{"formula": "clinoenstatite (MgSiO3)", "sg": "P21/c", "xc": "r²SCAN", "net spin moment [μB/atom]": 0.00}
{"formula": "Ti2SnSeS4", "sg": "P2_1/c", "xc": "r²SCAN+rVV10", "G-modulus [GPa]": 22, "tensile modulus [GPa]": 54}
{"formula": "LiTlBa2Te3", "sg": "Cmce", "case": "(001) surface", "xc": "r²SCAN+rVV10", "surface energy γ [J/m^2]": 0.34}
{"formula": "Ca9As2Se6", "sg": "Cmcm", "xc": "r²SCAN", "mean atomic volume [Å³ per atom]": 27.3}
{"formula": "Pt3Si", "sg": "Pnma", "case": "(010) surface plane", "xc": "r²SCAN", "surface energy γ [J/m^2]": 1.66}
{"formula": "Na3LiGa3Ge3O12(OH)", "sg": "R3c", "xc": "HSE06", "computed E_g^dir [eV]": 4.15, "computed band gap in the presence of spin-orbit coupling [eV]": 4.14}
{"formula": "MgNi2O3", "sg": "R3m", "case": "v_Ni^0 defect", "xc": "r²SCAN+U", "total magnetic moment change ΔM upon vacancy formation [μB]": 0.00}
{"formula": "Cs5Na24", "sg": "I-43m", "xc": "r²SCAN", "net spin moment [μB/atom]": 0.00}
{"formula": "Sr6Ni3O11", "sg": "Immm", "xc": "r²SCAN", "formation energy from the elements [eV per atom]": -2.29}
{"formula": "BaLaAg10", "sg": "Pmmm", "case": "(011) surface plane", "xc": "r²SCAN", "surface energy γ [J/m^2]": 0.80}
{"formula": "NbRh3Pd2", "sg": "R3m", "xc": "r²SCAN", "mean atomic volume [Å³ per atom]": 14.6}
{"formula": "K2ZnO2", "sg": "Ibam", "xc": "HSE06", "computed E_g^dir [eV]": 3.82}
{"formula": "Ba3Pb2O3", "sg": "I4/mmm", "case": "(001) surface", "xc": "the study of adsorption in HSE06+D4 (starting from r²SCAN+rVV10's structures)", "remark": "on one of two sides that nearly tie", "adsorption energy ΔE_H calculated with HSE06+D4 [eV]": 0.62}
{"formula": "Ho5Tm3Ir2In2", "sg": "F-43m", "xc": "r²SCAN", "mean atomic volume [Å³ per atom]": 25.6}
{"formula": "AlReO4", "sg": "C2/m", "xc": "r²SCAN", "calculated density [g/cm³]": 7.90, "decomposition energy ΔE_d (compound minus competing phases) [meV per atom]": 2, "cohesive energy of the solid [eV per atom]": 6.13, "DOS at E_F [per eV per atom]": 0.17}
{"formula": "YSc2Ge6SbTe12", "sg": "C2/m", "case": "(111) surface", "xc": "r²SCAN+rVV10", "surface energy γ [J/m^2]": 0.47}